compound  space group  case  method  remark  surface energy [J/m^2]
Ca2HfO4  Pbca  (110) facet  r2SCAN  -  1.29
ScHf2Ga3  Amm2  (113) facet  r2SCAN  -  1.57
MoBr3 (molybdenum tribromide)  P63/mcm  (10-10) facet  r2SCAN+U+rVV10  -  0.12
CaMgTl  P-62m  (30-32) surface  r2SCAN  -  0.77
RhPdB  Fdd2  (010) facet  r2SCAN  -  1.87
Zr3Cd2O  P4132  (211) facet  r2SCAN+rVV10  -  1.81
Fe5B2  C2/c  (111) facet  r2SCAN  -  2.59
Cu2HfGa  P63/mmc  (11-21) facet  PBEsol  perhaps lowered by a distortion  2.01
Rb3TeSe2  P-62m  (10-11) facet  r2SCAN+rVV10  may be polar  0.30
AgCdAlTe3  Cc  (010) facet  r2SCAN  -  0.22
LuAuS2  P63/mmc  (21-30) facet  r2SCAN  -  0.60
Mg3MoN4  Pmn21  (230) facet  r2SCAN+rVV10  -  1.49
Li4FeSbO6  C2  (021) facet  r2SCAN+U  -  1.09
MAX-phase V2GaC  -  (10-10) facet  r2SCAN  -  2.09
Sc6Te2S  P21/c  (110) surface  r2SCAN  -  0.95
Cd4Te3S  P-4m2  (110) surface  r2SCAN+rVV10  -  0.45
eta-Hf3N2  R-3m  (01-12) surface  r2SCAN  -  2.47
Na2MgTe2  Ibam  (130) facet  r2SCAN+rVV10  perhaps lowered by a distortion  0.37
A15 V3Ir  Pm-3n  (110) facet  r2SCAN  -  3.37
RbCuO2  Cmcm  (010) surface  r2SCAN+U  -  0.32
SrCdBi2  I4/mmm  (107) facet  r2SCAN  -  0.53
Mn13Fe2  P-1  (11-2) facet  r2SCAN  -  1.82
CsTlHg2S4  I222  (010) facet  r2SCAN  -  0.14
Au3InBi2  Cmcm  (100) facet  r2SCAN+rVV10  -  0.67